Crystal  System  Theory  Remark  Base-10 logarithm of the forward reaction rate constant in s⁻¹ at 200 °C  Base-10 logarithm of the forward reaction rate constant in s⁻¹ at 300 °C  Base-10 logarithm of the forward reaction rate constant in s⁻¹ at 400 °C
elementary step CH$_3$CH(CH$_3$)OH* → CH$_3$CH(CH$_2$)OH* + H* on Cl-covered Mo(110) with 8.0 preadsorbed Cl atoms per nm²  supercell area of 1.12 nm²  harmonic transition-state theory on RPBE//rev-vdW-DF2  the layer rearranges into a higher form than its reference, and a lower one may exist; the barrier may be too high, as the path starts above the reactants' lowest state; may be too fast, as any rise to the separated fragments isn't counted; the reactant is unbound in this method, so this means little  -8.2  -4.6  -2.1